Calculated properties

Sr$_5$V$_3$O$_{12}$Br [P6$_3$/m, No. 176] / DFT-r2SCAN / electron Frohlich coupling 13.3 / mean longitudinal polar phonon 40 meV
double perovskite Sr$_2$HoRuO$_6$, at 300 kelvin / DFT-r2SCAN / cubic forces at classical thermal displacements percent of harmonic 15 / four phonon percent of heat carrying phonons scattering 9 / tunnelling percent of conductivity 12
BaBr$_2$F$_8$ [I$\bar{4}$, No. 82] / DFT-r2SCAN (remark: signs depend on the cell's orientation) / electrons' part of the Pockels coefficient (r51) 0.33 pm/V / electrons' part of the Pockels coefficient (r41) 0.27 pm/V / electrons' part of the Pockels coefficient (r63) 0.23 pm/V / electrons' part of the Pockels coefficient (r13) 0.28 pm/V
HfMoSi [Pnma] / DFT-r2SCAN / mean on site force constant (Hf) 192 N/m / mean on site force constant (Mo) 259 N/m / mean on site force constant (Si) 215 N/m
V$_3$OF$_5$ [C2/m, No. 12] / PBEsol+U / strongest infrared line 451 cm-1 / strongest infrared line's intensity 672 km/mol / total infrared intensity 3624 km/mol / highest polar longitudinal frequency 564 cm-1
GeV2O4F2 [Pnma] / r2SCAN+U / mean phonon frequency (Ge) 300 cm-1 / mean phonon frequency (V) 308 cm-1 / mean phonon frequency (O) 489 cm-1 / mean phonon frequency (F) 311 cm-1
Cu$_3$VSe$_2$S$_2$ [Cmm2, No. 35] / DFT-r2SCAN / energy above hull 0.0 meV/atom / cohesive energy 4.06 eV/atom / density 4.68 g/cm³
Ca$_3$Si$_2$As$_4$ [C2/c, No. 15], at 600 kelvin / DFT-r2SCAN / frequency below which heat is carried in 100 nm grains (50%) 64 cm-1 / frequency below which heat is carried in 100 nm grains (90%) 130 cm-1